## ordered BeBr0.5Cl1.5 (space group P21)
HSE06 results
computed min. direct gap: 7.31 eV
mass density: 2.07 g cm⁻³
E_hull (compound itself excluded from the hull): 13 meV atom⁻¹

## MgB2O4 (space group C2221)
r²SCAN results
bulk modulus K: 167 GPa

## Ni(OH)3 (space group R3), compare: mixture
LDA results
computed E_g (LDA): 0.00 eV

## NaMgVO4 (space group R-3)
r2SCAN+rVV10 results
total magnetic moment per atom: 0.0 μB/atom

## PtCuAl (space group Pnma)
r²SCAN results
mass density: 11.69 g cm⁻³
cohesive energy: 5.09 eV atom⁻¹
DOS at the Fermi level: 0.27 per eV per atom

## PbGeTeO6 (space group P312)
r2SCANh results
total magnetic moment per atom: 0.0 μB/atom

## Pt8Si3 (space group I4/mmm)
r²SCAN results
total magnetic moment per atom: 0.0 μB/atom

## Y2Ti5GaGe2 (space group I4/mmm)
PBE results
E_form: -0.5 eV atom⁻¹

## Sr5Cu2F12 (space group I4/mmm)
r2SCAN+rVV10 results
total magnetic moment per atom: 0.0 μB/atom

## TlZnCl4 (space group P1)
rev-vdW-DF2 results
total magnetic moment per atom: 0.0 μB/atom

## ilmenite-type MnVO3 (space group P-1), double counting: following, kelvin: 600
PBEsol+DMFT at 600 K, paramagnetic results
paramagnetic DFT+DMFT gap: 0.8 eV
largest screened local moment along one axis from paramagnetic DMFT: 4.8 μB

## BaMn2GeTe (space group I4mm)
r2SCAN+rVV10 results
max. atomic moment: 3.97 μB
magnetisation μ_0M: 0.00 T
min(E_non-FM) − E_FM: -292 meV per magnetic atom

## Cr3NiAs4 (space group Pmma)
PBE results
total magnetic moment per atom: 0.0 μB/atom

## KLa2Cl5 (space group I4/mcm)
HSE06+D3 results
volume: 25 Å^3/atom

## Fe4(OH)3Cl5 (space group P1)
r²SCAN results
computed energy gap: 0.9 eV

## Ba3Cr3N8 (space group P3m1)
r²SCAN results
total magnetic moment per atom: 0.0 μB/atom

## Cs2U3Si2O13 (space group R-3m)
r2SCAN+U results
E_form: -3.1 eV atom⁻¹

## La3YN4 (space group R-3m)
r²SCAN results
volume: 18 Å^3/atom

## MgRhF6 (space group R-3)
r²SCAN results
mass density: 4.10 g cm⁻³
E_hull (compound itself excluded from the hull): -45 meV atom⁻¹
cohesive energy: 4.06 eV atom⁻¹

## MnNi4In (space group F-43m)
r²SCAN results
max. atomic moment: 3.98 μB
magnetisation μ_0M: 0.87 T
Fermi-level spin polarization magnitude: 28 %
min(E_non-FM) − E_FM: 184 meV per magnetic atom

## GdBiO3 (space group P3m1)
r²SCAN results
volume: 15 Å^3/atom

## AgPbSeF (space group P4/nmm)
HSE06 with spin-orbit coupling results
computed energy gap: 1.8 eV

## orthorhombic LaScO3
r²SCAN results
total magnetic moment per atom: 0.0 μB/atom

## RbAuO (space group I4/mmm)
HSE06 results
volume: 25 Å^3/atom

## MnNi2Cu (space group P4/mmm)
PBE results
mass density: 8.40 g cm⁻³
E_hull (compound itself excluded from the hull): 37 meV atom⁻¹
cohesive energy: 4.29 eV atom⁻¹
DOS at the Fermi level: 0.51 per eV per atom

## BaPt3ZnSi4 (space group Cmcm), element: Ba
PBEsol, harmonic results
lowest zone-centre optic phonon wavenumber calculated with PBEsol (negative when imaginary): -36 cm-1
highest zone-centre vibrational frequency in PBEsol neglecting LO–TO splitting: 474 cm-1
PBEsol-calculated frequency of the lowest-lying cell-doubling phonon (negative for an unstable mode): -65 cm-1
most negative imaginary-mode wavenumber calculated with the PBEsol functional (0 if none): -65 cm-1
highest phonon frequency calculated with PBEsol: 474 cm-1

## Ca16Pd3SnO24 (space group P2/m)
r²SCAN results
E_form: -2.5 eV atom⁻¹

## Rb2AgO2 (space group Immm)
r²SCAN results
volume: 19 Å^3/atom

## CaO2 (space group C2/c)
r²SCAN results
mass density: 3.15 g cm⁻³
E_hull (compound itself excluded from the hull): -2 meV atom⁻¹
cohesive energy: 4.75 eV atom⁻¹
experimental value: CaO2 (I4/mmm): density 3.23 g/cm³

## V5F12 (space group P-1)
r2SCAN+rVV10 results
total magnetic moment per atom: 0.8 μB/atom

## TlAgZr2Se5 (space group P21/m)
HSE06 results
computed energy gap: 1.2 eV

## K2Mn3O4 (space group Fddd)
r²SCAN results
mass density: 3.90 g cm⁻³
E_hull (compound itself excluded from the hull): 60 meV atom⁻¹
cohesive energy: 4.25 eV atom⁻¹